Simulation summary

According to HSE06+D3, C₂H₆N₁₀S₂ (P-1) (remark: doubtful: two programs disagree under rVV10) has an effective mass of electrons of 2.63 m₀. At the GLLB-SC level, silver aluminate (AgAlO₂) (P6₃/mmc) (+2.4% shear strain between [11-20] and [1-100]) shows an effective mass of electrons of 0.53 m₀. At the MS0 level, C₉H₉ClO₃ (P2₁) (at 1 GPa) (remark: doubtful) shows an effective mass of electrons of 6.27 m₀. According to TASK, Pb₄SSe₃ (C2/m) (remark: doubtful) has an effective mass of electrons of 0.19 m₀. At the r²SCAN level, LiTiRhSn (F-43m) shows an effective mass of electrons of 0.91 m₀. At the r2SCAN+D3(BJ) level, GeH3BCl5PSi (P21/m) (at 1 GPa) shows an effective mass of electrons of 1.80 m₀. At the r2SCAN+D3(BJ) level, orthorhombic vanadium pentoxide (Pmmn) shows an effective mass of electrons of 2.74 m₀. At the HSE06 level, YTiNO2 (I212121) shows an effective mass of electrons of 0.74 m₀. According to r²SCAN, GaCuSiTe₄ (I-4) has an effective mass of electrons of 0.45 m₀. According to PBEsol, the hafnium tin oxide HfSnO₄ (P-4m2) has an effective mass of electrons of 0.29 m₀. According to PBEsol, GaCuSi₂O₆ (R3) (-2% biaxial strain in the (0001) plane) has an effective mass of electrons of 0.37 m₀. According to HSE06, intermetallic CsNaInBi (R3m) has an effective mass of electrons of 0.33 m₀.